First-principles data

Q: What does r2SCAN on HSE06 geometries give for the tin-sodium pair (Sn_Si–Na_i) in α-quartz SiO2 (space group P3221) (charge 0, spin 1/2, about C1 symmetry, nucleus: O with 2 Si at 1.61 to 1.62 Å, 3.46 Å from the atom with the most spin)?
A: The CQ(¹⁷O) is -5.17 MHz and the atomic spin population (Voronoi partitioning) is 0.033 electrons.

Q: What does ωB97X-D3(BJ) give for the gas-phase ligand-exchange reaction Ir(CH2CHCH2)(CO)3 + SiH3N(CH3)2 → Ir(N(CH3)2)(CO)3 + SiH3CH2CHCH2?
A: The entropy change from separated reactants to the transition state on the singlet potential energy surface at 298 K and 1 bar is -221.0 J/(mol K) and the zero-point energy of the singlet transition state relative to the separated reactants is 10.5 kJ/mol.

Task: estimate the PBEsol result for BaZrO3 (perovskite, 8 f.u.) with Al-for-Zr substitution (×2) and O vacancy (×1) (lowest arrangement found, stress-free, space group Amm2, pseudocubic axes a ≤ b ≤ c, single domain at 0 K and fixed strain) (remark: the same calculation in r2SCAN+rVV10 missed its lab check).
Answer: lowest principal static dielectric constant 36.6, intermediate principal static dielectric constant 38.1 and highest principal value of the static permittivity tensor 53.5

Q: What does LAK on r2SCAN geometries give for an O atom (bonded to 1 In and 2 Ga; 2.25 Å from the defect) at interstitial H (charge -1; as a hydroxyl; nearest metals Ga at 2.6 Å, In at 2.6 Å, In at 2.6 Å, Ga at 3.1 Å and In at 3.2 Å) in amorphous In-Ga-O with In:Ga = 1:1 (remark: such values missed their lab check; a learned potential made the glass; it may ionize in a larger cell; metals trap two of the electrons, and in HSE06 such forms are almost never as stable as charge +1; includes a lasting rearrangement of the glass)?
A: The C_Q(¹⁷O) is 5.03 MHz.

Q: What does r2SCAN-D4/SMD//B3LYP-D4 give for the oxidation of the Si-Ge bond of SiH3-GeH3, a molecular model of SiGe, by CH₃C(O)OOH with HF in aqueous solution (3 further explicit waters, etchant at 1 mol/L, its parts already together, one-step oxidation) (remark: this method missed its lab check; the change with temperature is unreliable; ωB97M-V's barriers for Ge and SiGe are far above those from measured etch rates)?
A: The per-bond log10 TST rate (rate in s⁻¹) for 1 M preassociated etchant at T = 80 °C is 0.1.

Q: What does rev-vdW-DF2 give for the band of the Ti-N stretch of N bonded to two C and Ti (one mode per cell) at the reacting site after the step Ti(NMe2)4 → Ti(NMe2)3* + NMe2* on bare Ir(111) (1.0 nm² cell) (remark: not checked against measurements; the product may have lower forms)?
A: The infrared intensity per cell for polarization perpendicular to the surface is 11 km/mol.

Q: What does optB86b-vdW on r2SCAN geometries give for a sodium atom occupying a rhodium lattice site in cubic RhAl (space group Pm-3m) (remark: not checked against measurements)?
A: The solution energy of Na relative to bulk Na and bulk Rh is 3.64 eV.

Task: estimate the harmonic transition-state theory on r2SCAN+rVV10//rev-vdW-DF2 result for the reaction AlH2(Me-amd)* → AlH(Me-amd)* + H* on Al-terminated NiAl(100) (Me-amd: N,N'-dimethylacetamidinate) (remark: the same calculation in rev-vdW-DF2 missed its lab check on barriers).
Answer: 200 °C forward rate constant, log10(k/s⁻¹) 6.9, 300 °C forward rate constant, log10(k/s⁻¹) 8.1, 400 °C forward rate constant, log10(k/s⁻¹) 8.9, 300 °C reverse rate constant per site at unit coverages, log10(k/s⁻¹) 9.2 and log10 γ at 300 °C, γ = reaction probability per gas-surface collision 0.0

Q: What does r2SCAN ΔSCF on r2SCAN+rVV10 geometries give for a surface Ru atom (bonded to H and 9 Ru, and to Si of the adsorbate; 1.2 Å below the adsorbate-free surface's top heavy atom) beside intact adsorbed SiH3(NEt2) on Ru(0001)-(2×2) with 0.25 ML of O in hcp sites (coverage 0.99 per nm²) (remark: its lab check passed, but had no case like this; at best metastable, as a reacted form is lower)?
A: The Ru 3d5/2 BE (vs. EF, one-point calibration to experiment) is 279.59 eV, the XPS chemical shift of Ru 3d5/2 from the substrate component is -0.40 eV, the initial-state contribution to the Ru 3d5/2 core-level shift relative to the substrate peak is -0.44 eV and the Ru 3d5/2 XPS shift due to final-state effects, measured from the substrate's own peak is 0.04 eV.

Task: estimate the optB88-vdW//rev-vdW-DF2 result for Cl/WSi2(112) (tetragonal, Si termination, F precoverage 9.6 nm⁻²) (1.24 nm² cell) (remark: the same calculation in rev-vdW-DF2 missed its lab check on clean surfaces; the surface itself rearranges; the layer rearranges into a higher form than its reference, and a lower one may exist; may include a further rebuilding of the surface).
Answer: surface binding energy of the adsorbate, Eb (negative if bound) -3.42 eV and coverage-induced change in adsorption energy from the clean surface (positive if weaker) 0.38 eV

Task: estimate the PBEsol on HSE06 geometries result for Te on P's site next to a vacancy of Ga in zinc-blende GaP (space group F-43m) (charge -1, spin 1/2, about Cs symmetry, nucleus: P with 4 Ga at 2.36 to 2.38 Å, 3.79 Å from the atom with the most spin, mean of 2 alike).
Answer: atomic spin population (Voronoi partitioning) 0.046 electrons

Task: estimate the HSE06-D3(BJ)//r2SCAN+rVV10 result for the reaction Ga(NMe2)2* + F* + Ga(NMe2)3(g) → Ga(NMe2)3* + GaF(NMe2)2(g) at a top Ga atom (originally bonded to 3 N and 3 F) on GaN(0001), with three F for every four top Ga atoms (1.40 nm² cell) (remark: not checked against measurements; a state may be metastable; includes a rearrangement of the surface; the polar slab has an unscreened field).
Answer: reaction energy of the ligand uptake step 0.88 eV

Task: estimate the RPBE//r2SCAN+rVV10 result for the etch step F2(g) → 2 F (together on the site's own Sn), with the surface's Si-Sn parted, and Si-F formed, and Sn-F parted (the first reaction of F2 near the Sn-Si dimer bond of (*Si)2(*SiF)SnF; Sn in place of the reacting Si atom) on Si(100)-(2×1):F with one F per dimer atom (1.18 nm² cell) (remark: not checked against measurements).
Answer: reactant adsorption energy (negative if bound) 0.16 eV and energy of the product state with respect to the non-interacting reactants -5.49 eV

Q: What does DD-PBE0 on HSE06 geometries give for substitutional hafnium in cubic C (space group Fd-3m) (charge -1, spin 1/2, about D2d symmetry, nucleus: Hf with 12 C at 1.92 to 2.60 Å, part of the defect and with the most spin)?
A: The atomic spin population (Voronoi partitioning) is 0.378 electrons.

Q: What does LAK on r2SCAN geometries give for an O atom (bonded to 2 Ga and 2 Zn; to 2 Ga and 1 Zn without the defect; 3.06 Å from the defect) at interstitial H (charge +1; as a hydroxyl; nearest metals Ga at 2.4 Å, Zn at 2.7 Å, Ga at 2.8 Å, Zn at 2.8 Å and Ga at 3.4 Å) in amorphous Ga-Zn-O with Ga:Zn = 1:1 (remark: such values missed their lab check; a learned potential made the glass)?
A: The C_Q(¹⁷O) is 2.14 MHz.

Q: What does PBEsol on r2SCAN geometries give for the recoil ejection of H2O from the surface of rearranged form of amorphous HfO2 with F, then modified (added HF: 1.7 per nm²) (kick along the outward normal to the group H2O as a whole, which has 1 O-Hf bond to the surface and whose O lies 0.58 Å below the highest atom, 1.19 nm² cell at 0 K) (remark: not checked against measurements; a learned potential made the glass)?
A: The energy cost of removing a neutral H2O group with both fragment and surface held rigid is 1.72 eV.